{"formula": "NbMo₂", "sg": "I4/mmm, No. 139", "case": "(001) face, thickness t = 14.3 Å", "xc": "optPBE-vdW", "surface energy per unit area [J/m^2]": 3.7}